monoclinic Rh2CuAl8 [C2/m, no. 12], neutral Cu-on-Rh antisite defect (CuRh), supercell size: 33 atoms; r²SCAN; average outward displacement of the defect's nearest neighbors: 0.020 Å; maximum host-atom displacement: 0.094 Å
orthorhombic Al2MnWO8 [Cmmm, no. 65]; GGA-PBEsol; minimum optical phonon frequency ω_min at the Γ point (imaginary modes negative): 92.94 cm^-1
rhombohedral Sc4Tl3InSe8 [R-3m, no. 166]; HSE; atomic volume: 26.1 Å^3/atom
rhombohedral MgIn2SnO6 [R3, no. 146], neutral missing Sn atom (VSn), supercell size: 40 atoms; SCAN; net spin magnetization integrated over the cell: 4 μB; maximum local spin moment: 0.623 μB